First-principles data

reaction CHF₂CN⁺(g) → CF₂CN(g) + H⁺(g), parent molecule: difluoroacetonitrile by ωB97M-V//ωB97X-D3(BJ) (remark: not checked against measurements) => energy change on dissociation at 0 K 4.52 eV
gas-phase dissociation MgCpBr⁺ → MgBr + Cp⁺ by ωB97M-V//ωB97X-D3(BJ) (remark: not checked against measurements) => energy change on dissociation at 0 K 3.16 eV
gas-phase dissociation CuCp(PF3)⁺ → CuCp + PF3⁺ by ωB97M-V//ωB97X-D3(BJ) (remark: not checked against measurements) => energy change on dissociation at 0 K 5.31 eV
anion fragmentation (SiF₂(NH₂)⁻ → SiF₂ + NH₂⁻, gas phase) by ωB97M-V//ωB97X-D3(BJ) (remark: not checked against measurements) => energy change on dissociation at 0 K 3.53 eV
the gas-phase dissociation GeFCl⁻ → GeCl + F⁻ by ωB97M-V//ωB97X-D3(BJ) (remark: not checked against measurements) => energy change on dissociation at 0 K 3.19 eV
breakup of the free negative ion O₃⁻ into O₂ and O⁻ fragments, parent molecule: ozone by ωB97M-V//ωB97X-D3(BJ) (remark: not checked against measurements) => energy change on dissociation at 0 K 1.61 eV
gas-phase dissociation GaHMeCl⁻ → GaHCl⁻ + CH3 by ωB97M-V//ωB97X-D3(BJ) (remark: not checked against measurements) => energy change on dissociation at 0 K 1.74 eV
gas-phase dissociation SnF(dmamp)⁺ → Sn(dmamp)⁺ + F, dmamp: 1-dimethylamino-2-methyl-2-propoxo by ωB97M-V//ωB97X-D3(BJ) (remark: not checked against measurements) => energy change on dissociation at 0 K 2.56 eV
the gas-phase dissociation SbH2(SiH3)⁻ → SbH2 + SiH3⁻ by ωB97M-V//ωB97X-D3(BJ) (remark: not checked against measurements; the ion is at best metastable) => energy change on dissociation at 0 K 0.88 eV
bond cleavage in isolated CrI⁻ to give Cr + I⁻ by ωB97M-V//ωB97X-D3(BJ) (remark: not checked against measurements; a ground state's spin is unsure) => energy change on dissociation at 0 K 1.00 eV
gas-phase dissociation CrO2H(OiPr)⁻ → Cr(O)H(OiPr)⁻ + O by ωB97M-V//ωB97X-D3(BJ) (remark: not checked against measurements; the double hybrid and the other functionals disagree) => energy change on dissociation at 0 K 5.39 eV
splitting of the free ZrH⁺ molecular ion into a singly charged zirconium cation and a neutral hydrogen atom by ωB97M-V//ωB97X-D3(BJ) (remark: not checked against measurements; an atom's spin-orbit lowering may be too small) => energy change on dissociation at 0 K 2.64 eV